Computed values

With r2SCAN, we obtain for the (013) TaFeSi surface (space group Pnma, no. 62) a WF of 4.5 eV.